According to r²SCAN on r²SCAN+rVV10 geometries, the reaction Si-N + H2S → Si-SH + H-N of one molecule with one Si-N bond in amorphous phase of Si3N4 (one scissile bond of 1.82 Å selected for a low-lying transition state, with 4 N around the target Si and 3 Si around the leaving N, whose other bonds are at 90° and 134° to it) (remark: the same calculation in r2SCAN+rVV10 missed its lab check on reaction energies; a learned potential made the glass; other bonds change too) has a net reaction energy E_rxn (reference: molecule in vacuum and empty glass matrix, negative values favorable) of 1.74 eV.
According to rev-vdW-DF2//r²SCAN+rVV10, the reaction [C2H5O]* + HfI4 → I* + [C2H5O]HfI3 at a full inhibitor layer of ethanol (bound by EtOH + OH* → C2H5O* + H2O; 5.9 per nm²), less one molecule per cell, on amorphous HfO2 with 6.7 OH per nm² (1.19 nm² cell) (remark: not checked against measurements; one patch of a glass that a learned potential made) has a reaction energy from the separated reactants to the separated products of -0.50 eV.
According to r²SCAN+rVV10, the reaction [C4H9S]* + RuCp2 → C5H5* + [C4H9S]Ru(C5H5) (RuCp2 = bis(cyclopentadienyl)ruthenium) at a full inhibitor layer of butanethiol (bound by BuSH → C4H9S* + ½ H2; 5.7 per nm²) on clean Ru(0001) surface (1.57 nm² supercell) (remark: not checked against measurements) has a reaction energy from the separated reactants to the separated products of 2.93 eV.
According to rev-vdW-DF2, the reaction Al(CH3)2Cl2* + Rh(PF3)2* → Rh(CH3)(PF3)2* + Al(CH3)Cl2* on Al/Rh-terminated RhAl(110) (remark: this method puts whole depositions too far uphill) has a ΔE_rxn (species adsorbed separately) of 0.08 eV.